Calculated properties

Within r²SCAN+SOC, ZrTiN [C2/m] is found to have a DOS near EF (about ±0.4 eV) of 0.675 states/eV per atom.